r²SCAN gives a WRh<sub>2</sub>O<sub>6</sub>(001) slab (P4<sub>2</sub>/mnm) (13.5 Å thin film) an electron affinity χ of 4.25 eV.
HSE12 gives an Al<sub>3</sub>PAs<sub>2</sub>(100) slab (I-4m2) (4.0 Å thin film) an electron affinity χ of 3.45 eV.